Compound, Symmetry, Case, Functional, Polarization extinction ratio (PER) of the wire grid at 190 nm [dB], Pass-axis transmittance of the wire grid at 190 nm [%]
Ca₇Pd₃O₁₂, "C2, no. 5", "gap: HSE06, wavelength: 190, period: 100, width: 30, height: 150", "Meep, on r²SCAN with the gap of HSE06", 43.4, 26
TlGa₄Al₃I₁₆, "P1, no. 1", "gap: HSE06, wavelength: 190, period: 100, width: 30, height: 150", "Meep, on r²SCAN with the gap of HSE06", 34.6, 28